DFT results

Sr2Au intermetallic (space group #140); r2SCAN meta-GGA; density of states within about 0.2 eV of the Fermi level 0.772 states/eV per atom; Drude plasma energy (mean over directions) 3.601 eV; Drude plasma energy (in the basal plane) 3.486 eV; Drude plasma energy (along c) 3.820 eV; resistivity times mean free path, ρλ (mean over directions) 19.52 10⁻¹⁶ Ω m²; resistivity times mean free path, ρλ (in the basal plane) 20.30 10⁻¹⁶ Ω m²
hafnium niobium vanadium nitride HfNbVN3 (space group #8); SCAN+rVV10; density of states within about 0.2 eV of the Fermi level 0.555 states/eV per atom
Co4Ni intermetallic (space group #71); r2SCAN meta-GGA; density of states within about 0.2 eV of the Fermi level 0.864 states/eV per atom; spin polarisation near the Fermi level -68.11 %; largest spin moment on one atom 1.966 μB
LaYRu4 intermetallic (space group #216); WC; density of states within about 0.2 eV of the Fermi level 1.295 states/eV per atom
FeCo2Ga (space group Fm-3m), +0.8% biaxial strain in the (001) plane; HSE03; density of states within about 0.2 eV of the Fermi level 0.676 states/eV per atom; spin polarisation near the Fermi level -62.31 %; largest spin moment on one atom 3.246 μB; energy relative to the unstrained cell -1.069 meV/atom; mean in-plane stress, positive in tension 0.565 GPa
Sc2Au4ZnGa intermetallic (space group #123), on the lattice of Sc2Rh4ZnGa; r²SCAN+rVV10; density of states within about 0.2 eV of the Fermi level 0.393 states/eV per atom
HfNbV2C4 (space group P2/m), on the lattice of HfNbTi2C4; optB88-vdW; density of states within about 0.2 eV of the Fermi level 0.505 states/eV per atom
lanthanum scandium sulfide LaSc3S4 (space group #221), +0.75% biaxial strain in the (001) plane; HSE12; density of states within about 0.2 eV of the Fermi level 0.441 states/eV per atom; energy relative to the unstrained cell 1.803 meV/atom; mean in-plane stress, positive in tension 1.881 GPa
RuCuZn intermetallic (space group #129), on the lattice of RuCuAl; DFT (PBEsol); density of states within about 0.2 eV of the Fermi level 0.294 states/eV per atom
titanium zinc nitride Ti2ZnN (space group #194), -1.2% uniaxial strain along [1-100]; DFT-LDA; density of states within about 0.2 eV of the Fermi level 0.588 states/eV per atom
V8Au intermetallic (space group #139), +2% biaxial strain in the (001) plane; r2SCAN meta-GGA; density of states within about 0.2 eV of the Fermi level 0.999 states/eV per atom; energy relative to the unstrained cell 9.219 meV/atom; mean in-plane stress, positive in tension 5.418 GPa
TiAu4Al3 intermetallic (space group #123); N12; density of states within about 0.2 eV of the Fermi level 0.341 states/eV per atom